Calculated properties

Calculations on MgCaGe (P6₃/mmc) with DFT-HSE06 yield a density of states within about 0.2 eV of the Fermi level of 0.081 states/eV per atom, a shear modulus (Hill average) of 35.60 GPa, a Young's modulus (Hill average) of 83.90 GPa, an elastic constant C11 of 116.1 GPa, an elastic constant C12 of 37.09 GPa and an elastic constant C13 of 23.10 GPa. With DFT-HSE06, we obtain for MoCr5 (C2/m) a density of states within about 0.2 eV of the Fermi level of 0.443 states/eV per atom. Calculations on MoPdGe (P-62m) (on the lattice of TiPdGe) with DFT-r2SCAN yield a density of states within about 0.2 eV of the Fermi level of 0.836 states/eV per atom. Calculations on Heusler SnRu₂Zr (-0.5% biaxial strain in the (001) plane) with DFT-PBEsol yield a density of states within about 0.2 eV of the Fermi level of 0.107 states/eV per atom, an energy relative to the unstrained cell of 0.999 meV/atom and a mean in-plane stress, positive in tension of -1.964 GPa.